| Compound | Symmetry | Case | Theory | Remark | Formation energy [eV/atom] |
|---|---|---|---|---|---|
| Cs2Pb2Br5Cl | I4/mmm | - | DFT (PBEsol) | - | -1.43 |
| Sb3As4P | R3m | - | DFT (PBEsol) | - | 0.04 |
| rhombohedral CoNi | #166 | - | PET-OMat-S (machine-learned potential) | - | 0.01 |
| Y4As2Se3 | P-6m2 | - | DFT (PBEsol) | - | -1.44 |
| trigonal Ge₂SbScSe₅ | #156 | - | rev-vdW-DF2 | - | -0.65 |
| In₈S₃Se₅ | - | nanosheet | DFT (PBE) | - | -0.53 |
| GaBP2 | P3m1 | - | SCAN | doubtful: it includes the strain energy of another functional's geometry | -0.16 |
| IrRh | Pmmm | - | PET-OMAD-S (machine-learned potential) | - | -0.01 |